{"formula": "AlCu", "sg": "C2/m, no. 12", "case": "W-for-Cu substitution (W_Cu), the 4i Cu site whose nearest neighbor is Al at 2.49 Å, cell with β = 125°", "xc": "RPBE", "remark": "not checked against measurements", "formation energy relative to the most stable W site in the extreme Cu-rich limit, where a native defect has zero formation energy [eV]": 0.00, "formation energy relative to the most stable W site in the extreme Al-rich limit, where a native defect has zero formation energy [eV]": 0.00, "formation energy relative to the most stable W site, at the midpoint of the chemical potential range [eV]": 0.00}
{"formula": "dinickel silicide", "sg": "Pnma, no. 62", "case": "W-for-Ni substitution (W_Ni), the 4c Ni site whose nearest neighbor is Si at 2.29 Å", "xc": "RPBE", "remark": "not checked against measurements", "formation energy relative to the most stable W site in the extreme Ni-rich limit, where a native defect has zero formation energy [eV]": 0.64, "formation energy relative to the most stable W site in the extreme Si-rich limit, where a native defect has zero formation energy [eV]": 0.48, "formation energy relative to the most stable W site, at the midpoint of the chemical potential range [eV]": 0.48}
{"formula": "NbSi2", "sg": "P6222", "case": "W on Nb's site", "xc": "RPBE", "remark": "not checked against measurements", "formation energy relative to the most stable W site in the extreme Nb-rich limit, where a native defect has zero formation energy [eV]": 0.23, "formation energy relative to the most stable W site in the extreme Si-rich limit, where a native defect has zero formation energy [eV]": 0.00, "formation energy relative to the most stable W site, at the midpoint of the chemical potential range [eV]": 0.00}
{"formula": "Al3Ni2", "sg": "P-3m1, no. 164", "case": "W-for-Al substitution (W_Al), the 2d Al site", "xc": "DFT-PBEsol", "remark": "not checked against measurements", "formation energy relative to the most stable W site in the extreme Ni-rich limit, where a native defect has zero formation energy [eV]": 0.84, "formation energy relative to the most stable W site in the extreme Al-rich limit, where a native defect has zero formation energy [eV]": 1.45, "formation energy relative to the most stable W site, at the midpoint of the chemical potential range [eV]": 1.14}
{"formula": "titanium monosilicide", "sg": "Pnma, no. 62", "case": "W-for-Si substitution (W_Si)", "xc": "DFT-PBEsol", "remark": "not checked against measurements", "formation energy relative to the most stable W site in the extreme Ti-rich limit, where a native defect has zero formation energy [eV]": 0.00, "formation energy relative to the most stable W site in the extreme Si-rich limit, where a native defect has zero formation energy [eV]": 5.76, "formation energy relative to the most stable W site, at the midpoint of the chemical potential range [eV]": 2.43}